Simulation summary

[r²SCAN] Cu1 Ni2 Pt8 [C2/m]: minimum nickel–platinum bond distance d_min = 2.62 Å, minimum platinum–copper bond distance d_min = 2.68 Å
[r2SCAN+rVV10] Hf1 Se3 [P2_1/m]: mean atoms-in-molecules (AIM) charge on Hf = 2.03 e, mean atoms-in-molecules (AIM) charge on Se = -0.68 e
[r²SCAN] La1 Mg5 P4 [P-3m1]: optical dielectric constant (real part, 633 nm) = 7.9, ε″(633 nm) = 1.4
[r²SCAN] Hf4 N2 Ni1 [Cmcm]: optical dielectric constant (real part, 633 nm) = 3.0, ε″(633 nm) = 12
[r²SCAN] Au2 Ca3 Sr2 [C2/m]: shear modulus = 9.4 GPa, modulus of elasticity = 25.0 GPa, Poisson's ratio ν = 0.33, mass density = 4.71 g cm⁻³, hydrostatic bulk modulus = 23.1 GPa, A^U = 1.4
[r²SCAN] Cu1 Nb2 [P4/nmm]: mean atoms-in-molecules (AIM) charge on Nb = 0.27 e, mean atoms-in-molecules (AIM) charge on Cu = -0.54 e
[HSE] C9H14AgN5S3 [P6_3/m]: calculated min. direct gap = 4.33 eV, calculated energy gap including spin-orbit interaction = 4.29 eV
[r²SCAN] B1 Br2 Cl3 Sc4 [C2/m]: atomic volume = 21.8 Å3/atom